Calculated properties

At the HSE06 ΔSCF on r2SCAN geometries level, Al on Hf's site next to Sr on Hf's site in monoclinic HfO2 in P21/c (charge -3, atom: Al with 6 O at 1.80 to 2.22 Å, part of the defect) (remark: such values missed their lab check, which had only other elements) shows a ΔEB(Al 2p) relative to Al_Hf (q = -1) of -0.76 eV.